Calculated properties

r2SCAN+rVV10 predicts that Rb2HgZrCl6 (R-3) has a Rb 4p PDOS per atom integrated over occupied states of 6.0, a VBM-referenced center of mass of the occupied Rb 4p partial DOS of -10.13 eV, a Hg 5d PDOS per atom integrated over occupied states of 10, a VBM-referenced center of mass of the occupied Hg 5d partial DOS of -4.32 eV, a Zr 4d PDOS per atom integrated over occupied states of 2.4 and a Cl 3p PDOS per atom integrated over occupied states of 5.5.
r2SCAN meta-GGA gives La6Al2CO (Fm-3m) a Bader volume averaged over La sites of 25.8 Å³, a Bader volume averaged over Al sites of 42.6 Å³, a Bader volume averaged over C sites of 16.9 Å³ and a Bader volume averaged over O sites of 13.1 Å³.
r2SCAN meta-GGA predicts that Ca2Ag4Al5 (Immm) has a bare conduction-electron plasma energy Ep of 3.98 eV, a minimum unscreened ħω_p over polarizations of 3.20 eV, a lowest plasmon energy of 12.05 eV, a −ε′/ε″ (633 nm) of 0.33, a solar-weighted absorptance of an optically thick sample of 37 % and a VLT (10 nm film) of 27 %.
r2SCAN meta-GGA predicts that BaPd2In2 (I4/mmm) has a C_abs/V of a small sphere in water (400–700 nm) of 34 μm²/μm³ and a C_abs/V of a small sphere in water (700–1350 nm) of 5.1 μm²/μm³.
r2SCAN meta-GGA predicts that Ba2Ir3PtSb4 (P-4m2) has a Bader volume averaged over Ba sites of 24.3 Å³, a Bader volume averaged over Ir sites of 24.8 Å³, a Bader volume averaged over Pt sites of 24.0 Å³ and a Bader volume averaged over Sb sites of 21.9 Å³.
r2SCAN meta-GGA predicts that Cd3TeO6 (R-3) has a volume of 13.6 Å³ per atom.
r2SCAN meta-GGA predicts that MnAu3 (P4/mmm) has a bare conduction-electron plasma energy Ep of 5.95 eV, a minimum unscreened ħω_p over polarizations of 5.53 eV, a −ε′/ε″ (633 nm) of 0.55, a solar-weighted absorptance of an optically thick sample of 32 %, a VLT (10 nm film) of 29 % and a hyperbolic spectral bandwidth Δ(ħω) of 0.00 eV.
r2SCAN meta-GGA predicts that Ti2Ni2Ga (P42/mnm) has an interband part of Im ε(ω) at a photon energy of 0.5 eV of 54, an interband part of Im ε(ω) at a photon energy of 0.75 eV of 45, an interband part of Im ε(ω) at a photon energy of 1 eV of 41, an interband part of Im ε(ω) at a photon energy of 1.25 eV of 36, an interband part of Im ε(ω) at a photon energy of 1.5 eV of 31 and an interband part of Im ε(ω) at a photon energy of 2 eV of 30.